Simulation summary

DFT-r2SCAN run on Al2 Mn2 V3 (R3̄m, #166) finished: ΔE_hull = 11 meV atom⁻¹